an isolated pair of neutral Cd and Hf atoms, lowest electronic state found, relative to the separate atoms / scalar-relativistic CCSD(T) (remark: not checked against measurements) / interaction energy (0.45 Å apart) 5354.7 eV / interaction energy (0.9 Å apart) 406.7 eV / interaction energy (1 Å apart) 252.1 eV
free pair of neutral zirconium and niobium atoms, lowest-energy electronic solution found, vs. two non-interacting atoms / scalar-relativistic Hartree-Fock (remark: not checked against measurements) / interaction energy (1.3 Å apart) 49.44 eV / interaction energy (1.4 Å apart) 31.08 eV / interaction energy (1.5 Å apart) 19.45 eV / interaction energy (1.6 Å apart) 11.82 eV / interaction energy (1.8 Å apart) 4.462 eV / interaction energy (2 Å apart) 2.026 eV
free pair of neutral lithium and aluminum atoms, lowest-energy electronic solution found, vs. two non-interacting atoms / scalar-relativistic MP2 (remark: not checked against measurements) / interaction energy (2 Å apart) 0.248 eV / interaction energy (2.2 Å apart) -0.350 eV
an isolated pair of neutral Xe and Pt atoms, lowest electronic state found, relative to the separate atoms / scalar-relativistic ωB97M-V (remark: not checked against measurements; lacks spin-orbit coupling, which matters here) / interaction energy (2 Å apart) 2.422 eV / interaction energy (2.2 Å apart) 0.124 eV / interaction energy (2.4 Å apart) -0.535 eV
free pair of neutral krypton and niobium atoms, lowest-energy electronic solution found, vs. two non-interacting atoms / scalar-relativistic PBE0 (remark: not checked against measurements) / interaction energy (1.3 Å apart) 59.64 eV / interaction energy (1.4 Å apart) 40.54 eV / interaction energy (1.5 Å apart) 27.70 eV / interaction energy (1.6 Å apart) 19.00 eV / interaction energy (1.8 Å apart) 8.640 eV / interaction energy (2 Å apart) 3.700 eV
free pair of neutral potassium and gold atoms, lowest-energy electronic solution found, vs. two non-interacting atoms / scalar-relativistic Hartree-Fock (remark: not checked against measurements) / interaction energy (0.7 Å apart) 684.0 eV / interaction energy (0.8 Å apart) 407.8 eV / interaction energy (0.9 Å apart) 250.4 eV / interaction energy (1 Å apart) 159.2 eV / interaction energy (1.1 Å apart) 104.0 eV / interaction energy (1.2 Å apart) 69.12 eV
free pair of neutral hydrogen and iodine atoms, lowest-energy electronic solution found, vs. two non-interacting atoms / scalar-relativistic MP2 (remark: not checked against measurements) / interaction energy (0.05 Å apart) 9857.5 eV / interaction energy (0.07 Å apart) 6149.9 eV / interaction energy (0.1 Å apart) 3567.0 eV / interaction energy (0.125 Å apart) 2468.0 eV / interaction energy (0.15 Å apart) 1804.2 eV / interaction energy (0.2 Å apart) 1079.2 eV
an isolated pair of neutral B and Ba atoms, lowest electronic state found, relative to the separate atoms / scalar-relativistic ωB97M-V (remark: not checked against measurements) / interaction energy (1.6 Å apart) 4.971 eV / interaction energy (1.8 Å apart) 1.762 eV / interaction energy (2 Å apart) 0.141 eV / interaction energy (2.2 Å apart) -0.718 eV
free pair of neutral argon and selenium atoms, lowest-energy electronic solution found, vs. two non-interacting atoms / scalar-relativistic r2SCAN (remark: not checked against measurements) / interaction energy (1.1 Å apart) 75.78 eV / interaction energy (1.2 Å apart) 49.58 eV / interaction energy (1.3 Å apart) 32.33 eV / interaction energy (1.4 Å apart) 21.09 eV / interaction energy (1.5 Å apart) 13.82 eV / interaction energy (1.6 Å apart) 9.121 eV
free pair of neutral nickel and thallium atoms, lowest-energy electronic solution found, vs. two non-interacting atoms / scalar-relativistic CCSD(T) (remark: not checked against measurements) / interaction energy (0.8 Å apart) 479.8 eV / interaction energy (0.9 Å apart) 295.3 eV
free pair of neutral barium and lutetium atoms, lowest-energy electronic solution found, vs. two non-interacting atoms / scalar-relativistic CCSD(T) (remark: not checked against measurements) / interaction energy (0.4 Å apart) 8448.7 eV / interaction energy (0.7 Å apart) 1284.2 eV / interaction energy (0.8 Å apart) 760.8 eV / interaction energy (0.9 Å apart) 473.1 eV / interaction energy (1 Å apart) 304.9 eV / interaction energy (1.1 Å apart) 200.4 eV
isolated system of two neutral nickel atoms, lowest-energy electronic solution found, vs. two non-interacting atoms / scalar-relativistic Hartree-Fock (remark: not checked against measurements) / interaction energy (1.2 Å apart) 34.10 eV / interaction energy (1.3 Å apart) 22.95 eV / interaction energy (1.4 Å apart) 16.01 eV / interaction energy (1.5 Å apart) 11.50 eV / interaction energy (1.6 Å apart) 8.301 eV / interaction energy (1.8 Å apart) 4.392 eV
an isolated pair of neutral H and Br atoms, lowest electronic state found, relative to the separate atoms / scalar-relativistic CCSD(T) (remark: not checked against measurements) / interaction energy (0.05 Å apart) 6785.3 eV / interaction energy (0.07 Å apart) 4251.5 eV / interaction energy (0.1 Å apart) 2494.6 eV / interaction energy (0.125 Å apart) 1740.3 eV / interaction energy (0.15 Å apart) 1266.8 eV / interaction energy (0.2 Å apart) 724.7 eV
free pair of neutral calcium and krypton atoms, lowest-energy electronic solution found, vs. two non-interacting atoms / scalar-relativistic r2SCAN (remark: not checked against measurements) / interaction energy (1.2 Å apart) 67.77 eV / interaction energy (1.3 Å apart) 48.48 eV / interaction energy (1.4 Å apart) 34.55 eV / interaction energy (1.5 Å apart) 24.74 eV / interaction energy (1.6 Å apart) 17.73 eV / interaction energy (1.8 Å apart) 9.031 eV
free pair of neutral titanium and iron atoms, lowest-energy electronic solution found, vs. two non-interacting atoms / scalar-relativistic CCSD(T) (remark: not checked against measurements) / interaction energy (0.6 Å apart) 530.5 eV / interaction energy (0.7 Å apart) 278.3 eV / interaction energy (0.8 Å apart) 153.0 eV / interaction energy (0.9 Å apart) 86.87 eV / interaction energy (1 Å apart) 49.06 eV / interaction energy (1.1 Å apart) 26.27 eV
free pair of neutral strontium and technetium atoms, lowest-energy electronic solution found, vs. two non-interacting atoms / scalar-relativistic MP2 (remark: not checked against measurements) / interaction energy (1.8 Å apart) 3.274 eV / interaction energy (2.4 Å apart) 0.365 eV
free pair of neutral chromium and palladium atoms, lowest-energy electronic solution found, vs. two non-interacting atoms / scalar-relativistic MP2 (remark: not checked against measurements) / interaction energy (0.7 Å apart) 549.1 eV / interaction energy (0.8 Å apart) 314.0 eV / interaction energy (0.9 Å apart) 186.8 eV / interaction energy (1 Å apart) 113.9 eV / interaction energy (1.1 Å apart) 69.85 eV / interaction energy (1.2 Å apart) 42.11 eV
an isolated pair of neutral K and Mn atoms, lowest electronic state found, relative to the separate atoms / scalar-relativistic r2SCAN (remark: not checked against measurements) / interaction energy (1.1 Å apart) 47.28 eV / interaction energy (1.2 Å apart) 31.72 eV / interaction energy (1.3 Å apart) 21.27 eV / interaction energy (1.4 Å apart) 14.45 eV / interaction energy (1.5 Å apart) 10.10 eV / interaction energy (1.6 Å apart) 7.190 eV
an isolated pair of neutral Cr and Ni atoms, lowest electronic state found, relative to the separate atoms / scalar-relativistic LDA (remark: not checked against measurements) / interaction energy (1.2 Å apart) 19.27 eV / interaction energy (1.3 Å apart) 9.915 eV / interaction energy (1.4 Å apart) 4.404 eV / interaction energy (1.5 Å apart) 1.175 eV / interaction energy (1.6 Å apart) -0.702 eV / interaction energy (1.8 Å apart) -2.332 eV
free pair of neutral nitrogen and calcium atoms, lowest-energy electronic solution found, vs. two non-interacting atoms / scalar-relativistic r2SCAN (remark: not checked against measurements; the basis may hold a barely bound electron too tightly) / interaction energy (0.5 Å apart) 382.4 eV
free pair of neutral oxygen and iridium atoms, lowest-energy electronic solution found, vs. two non-interacting atoms / scalar-relativistic LDA (remark: not checked against measurements; lacks spin-orbit coupling, which matters here) / interaction energy (1.4 Å apart) -4.352 eV / interaction energy (1.5 Å apart) -6.391 eV
free pair of neutral lanthanum and platinum atoms, lowest-energy electronic solution found, vs. two non-interacting atoms / scalar-relativistic PBE0 (remark: not checked against measurements; lacks spin-orbit coupling, which matters here) / interaction energy (1.2 Å apart) 124.1 eV / interaction energy (1.3 Å apart) 75.78 eV / interaction energy (1.4 Å apart) 45.47 eV / interaction energy (1.5 Å apart) 26.23 eV / interaction energy (1.6 Å apart) 13.86 eV / interaction energy (1.8 Å apart) 0.954 eV
an isolated pair of neutral P and Ru atoms, lowest electronic state found, relative to the separate atoms / scalar-relativistic Hartree-Fock (remark: not checked against measurements) / interaction energy (1.8 Å apart) 2.143 eV / interaction energy (2 Å apart) 0.443 eV
free pair of neutral fluorine and platinum atoms, lowest-energy electronic solution found, vs. two non-interacting atoms / scalar-relativistic ωB97M-V (remark: not checked against measurements) / interaction energy (0.25 Å apart) 6743.0 eV / interaction energy (0.3 Å apart) 4334.8 eV / interaction energy (0.35 Å apart) 2894.0 eV / interaction energy (0.4 Å apart) 2010.3 eV / interaction energy (0.45 Å apart) 1438.4 eV / interaction energy (0.5 Å apart) 1045.9 eV
free pair of neutral chlorine and tantalum atoms, lowest-energy electronic solution found, vs. two non-interacting atoms / scalar-relativistic CCSD(T) (remark: not checked against measurements) / interaction energy (0.4 Å apart) 3352.9 eV / interaction energy (0.45 Å apart) 2359.6 eV / interaction energy (0.5 Å apart) 1687.2 eV / interaction energy (0.6 Å apart) 921.1 eV / interaction energy (0.7 Å apart) 544.1 eV / interaction energy (0.8 Å apart) 333.8 eV
an isolated pair of neutral B and Al atoms, lowest electronic state found, relative to the separate atoms / scalar-relativistic Hartree-Fock (remark: not checked against measurements) / interaction energy (0.07 Å apart) 8522.7 eV / interaction energy (0.1 Å apart) 5081.7 eV / interaction energy (0.125 Å apart) 3571.5 eV / interaction energy (0.15 Å apart) 2633.0 eV / interaction energy (0.2 Å apart) 1594.4 eV / interaction energy (0.25 Å apart) 1072.6 eV
free pair of neutral scandium and bismuth atoms, lowest-energy electronic solution found, vs. two non-interacting atoms / scalar-relativistic PBE0 (remark: not checked against measurements; lacks spin-orbit coupling, which matters here) / interaction energy (1.8 Å apart) 8.291 eV / interaction energy (2 Å apart) 2.401 eV / interaction energy (2.2 Å apart) -0.366 eV / interaction energy (2.4 Å apart) -1.401 eV
free pair of neutral molybdenum and mercury atoms, lowest-energy electronic solution found, vs. two non-interacting atoms / scalar-relativistic ωB97M-V (remark: not checked against measurements) / interaction energy (0.9 Å apart) 439.6 eV / interaction energy (1 Å apart) 273.2 eV / interaction energy (1.1 Å apart) 174.2 eV / interaction energy (1.2 Å apart) 113.7 eV / interaction energy (1.3 Å apart) 75.75 eV / interaction energy (1.4 Å apart) 51.53 eV
free pair of neutral silicon and vanadium atoms, lowest-energy electronic solution found, vs. two non-interacting atoms / scalar-relativistic ωB97M-V (remark: not checked against measurements) / interaction energy (0.45 Å apart) 939.1 eV / interaction energy (0.5 Å apart) 697.7 eV / interaction energy (0.6 Å apart) 415.3 eV / interaction energy (0.7 Å apart) 266.5 eV / interaction energy (0.8 Å apart) 173.3 eV / interaction energy (0.9 Å apart) 107.9 eV
an isolated pair of neutral Ti and Ba atoms, lowest electronic state found, relative to the separate atoms / scalar-relativistic LDA (remark: not checked against measurements) / interaction energy (0.3 Å apart) 7754.8 eV / interaction energy (0.35 Å apart) 5240.6 eV / interaction energy (0.4 Å apart) 3695.0 eV / interaction energy (0.45 Å apart) 2685.0 eV / interaction energy (0.5 Å apart) 1958.7 eV / interaction energy (0.6 Å apart) 1068.1 eV
free pair of neutral nitrogen and cesium atoms, lowest-energy electronic solution found, vs. two non-interacting atoms / scalar-relativistic ωB97M-V (remark: not checked against measurements) / interaction energy (0.5 Å apart) 788.0 eV / interaction energy (0.6 Å apart) 452.2 eV / interaction energy (0.7 Å apart) 276.4 eV / interaction energy (0.8 Å apart) 175.5 eV / interaction energy (0.9 Å apart) 111.6 eV / interaction energy (1 Å apart) 69.31 eV
free pair of neutral sodium and selenium atoms, lowest-energy electronic solution found, vs. two non-interacting atoms / scalar-relativistic Hartree-Fock (remark: not checked against measurements) / interaction energy (0.2 Å apart) 7184.7 eV / interaction energy (0.25 Å apart) 4551.2 eV / interaction energy (0.3 Å apart) 2985.9 eV / interaction energy (0.35 Å apart) 2027.9 eV / interaction energy (0.4 Å apart) 1421.1 eV / interaction energy (0.45 Å apart) 1028.1 eV